LuGaO (space group Pc) by DFT-r2SCAN => formation energy per atom -2.29 eV atom⁻¹
HgSc2SiO6 (space group P-1) by r2SCAN+rVV10 => formation energy per atom -2.97 eV atom⁻¹
Mg3VN2Se2 (space group P2_1/m) by r2SCAN+rVV10 => formation energy per atom -1.22 eV atom⁻¹
thallium antimonide (space group P2_1/c) by r2SCAN+rVV10 => formation energy per atom 0.03 eV atom⁻¹
YVO3 (space group P6_3mc) by r2SCAN+U => formation energy per atom -3.15 eV atom⁻¹
Y6Fe3Ni (space group Cm) by DFT-r2SCAN => formation energy per atom 0.03 eV atom⁻¹
bromine(I) fluoride (space group Cmc2_1) by r2SCAN+rVV10 => formation energy per atom -0.47 eV atom⁻¹
Li2BiIO5 (space group P1) by DFT-r2SCAN => formation energy per atom -1.27 eV atom⁻¹
RuWO4 (space group P-42_1m) by r2SCAN+rVV10 => formation energy per atom -1.81 eV atom⁻¹
Mn7ScS8 (space group Fm-3m) by DFT-r2SCAN => formation energy per atom -1.19 eV atom⁻¹
Y2CoSnO6 (space group P21/c) by HSE06+D3 => formation energy per atom -2.76 eV atom⁻¹
Zn6TcO8 (space group Fm-3m) by DFT-r2SCAN => formation energy per atom -1.51 eV atom⁻¹